| Formula | Case | Method | Remark | Harmonic free energy of adsorption at 10 Pa (200 °C) [eV] | Harmonic free energy of adsorption at 10 Pa (300 °C) [eV] | Harmonic free energy of adsorption at 10 Pa (400 °C) [eV] |
|---|---|---|---|---|---|---|
| Al(CH3CH(CH2)CH3)2Cp adsorbed on Al-terminated Al3Ti(110) | - | optB88-vdW//rev-vdW-DF2 | the same calculation in rev-vdW-DF2 missed its lab check on binding energies | 0.45 | 0.74 | 1.03 |
| CH2NH adsorbed on Sc/Si-terminated ScSi(010) (axes c < a < b) | - | r2SCAN+rVV10//rev-vdW-DF2 | the same calculation in rev-vdW-DF2 missed its lab check on binding energies | -0.68 | -0.43 | -0.18 |
| SiCl₄ adspecies on the Si termination of NiSi₂(111) | - | r2SCAN+rVV10//rev-vdW-DF2 | the same calculation in rev-vdW-DF2 missed its lab check on binding energies | 0.75 | 0.98 | 1.21 |
| WOF₃ on W(110) | - | rev-vdW-DF2 | this method missed its lab check on binding energies | -3.07 | -2.76 | -2.46 |
| AlF3 adsorbed on Al/Rh-terminated RhAl(110) | - | RPBE//rev-vdW-DF2 | the same calculation in rev-vdW-DF2 missed its lab check on binding energies | -0.07 | 0.18 | 0.44 |
| AlH2Cp adsorbed on Al/Ni-terminated NiAl(110) | - | rev-vdW-DF2 | this method missed its lab check on binding energies; some starts fell apart, so it may be short-lived | -0.80 | -0.54 | -0.29 |
| BH₃ on Mo(111) | - | RPBE//rev-vdW-DF2 | the same calculation in rev-vdW-DF2 missed its lab check on binding energies | -1.13 | -0.88 | -0.63 |
| HN(CH₃)₂ adsorbed on the (110) facet of tetragonal-phase MoSi₂ terminated by molybdenum and silicon | - | optB88-vdW//rev-vdW-DF2 | the same calculation in rev-vdW-DF2 missed its lab check on binding energies | -0.08 | 0.18 | 0.43 |
| Al(C₂H₅)₂(acac) fragment on mixed-terminated (Al/Sc) Al₃Sc(111) | acac: acetylacetonate | optB88-vdW//rev-vdW-DF2 | the same calculation in rev-vdW-DF2 missed its lab check on binding energies | -0.01 | 0.32 | 0.65 |
| HCHO on a C54 TiSi₂(131) surface terminated by both Si and Ti atoms (indexed with a < b < c) | - | r2SCAN+rVV10//rev-vdW-DF2 | the same calculation in rev-vdW-DF2 missed its lab check on binding energies | -1.15 | -0.89 | -0.63 |
| CH₃CHCH₂ adsorbed on the N/Ti-terminated TiN(100) surface | - | optB88-vdW//rev-vdW-DF2 | the same calculation in rev-vdW-DF2 missed its lab check on binding energies | 0.59 | 0.83 | 1.07 |
| cyclo[CH(SiI₃)CHCHCHCH] adsorbate on the Si-terminated (110) surface of Mo₃Si | - | rev-vdW-DF2 | this method missed its lab check on binding energies | -0.90 | -0.61 | -0.32 |
| RuF₅ adspecies on the Al termination of RuAl(100) | - | r2SCAN+rVV10//rev-vdW-DF2 | the same calculation in rev-vdW-DF2 missed its lab check on binding energies | -7.74 | -7.45 | -7.16 |
| H₂O adsorbate on the silicon-terminated (112) face of tetragonal-phase WSi₂ | - | rev-vdW-DF2 | this method missed its lab check on binding energies | 0.64 | 0.85 | 1.06 |
| Ir(C₂H₄)₂(acac) on Ir(211) | acac: acetylacetonate | optB88-vdW//rev-vdW-DF2 | the same calculation in rev-vdW-DF2 missed its lab check on binding energies | -1.57 | -1.24 | -0.91 |
| CO adspecies on the Si termination of Mo₅Si₃(110) | - | rev-vdW-DF2 | this method missed its lab check on binding energies | -0.48 | -0.25 | -0.03 |
| NO on Rh(211) | - | optB88-vdW//rev-vdW-DF2 | the same calculation in rev-vdW-DF2 missed its lab check on binding energies | -1.63 | -1.39 | -1.15 |
| Co(CH₂CHCH₂)(CO)₃ adsorbed on the Co/Si-terminated CoSi₂(110) surface | - | rev-vdW-DF2 | this method missed its lab check on binding energies | 0.78 | 1.04 | 1.30 |
| cyclo[C(CHCH₃)CHCHCHCH]* on Ru/Si-terminated CsCl-type RuSi(110) | - | rev-vdW-DF2 | this method missed its lab check on binding energies | -0.30 | -0.01 | 0.28 |
| HN(CH₃)₂ adspecies on the Si termination of TaSi₂(101̄2) | - | optB88-vdW//rev-vdW-DF2 | the same calculation in rev-vdW-DF2 missed its lab check on binding energies | 0.08 | 0.33 | 0.58 |
| Al(N(CH3)2)I2 adsorbed on Al-terminated θ-CuAl2(001) | - | r2SCAN+rVV10//rev-vdW-DF2 | the same calculation in rev-vdW-DF2 missed its lab check on binding energies | -1.07 | -0.77 | -0.47 |
| SiH3OCH(CH2N(CH3)2)(CH3) adsorbed on Ni-terminated δ-Ni2Si(100) (axes b < a < c) | - | optB88-vdW//rev-vdW-DF2 | the same calculation in rev-vdW-DF2 missed its lab check on binding energies; some starts fell apart, so it may be short-lived | -1.52 | -1.21 | -0.90 |
| atomic Br adsorbate on the NbSi₂(101̄2) surface with Si termination | - | r2SCAN+rVV10//rev-vdW-DF2 | the same calculation in rev-vdW-DF2 missed its lab check on binding energies | -2.37 | -2.16 | -1.95 |
| cyclic adsorbate CH(SiI₃)CHCHCHCH on the Si termination of TiSi(210) (lattice constants a > c > b) | - | optB88-vdW//rev-vdW-DF2 | the same calculation in rev-vdW-DF2 missed its lab check on binding energies | -0.81 | -0.53 | -0.24 |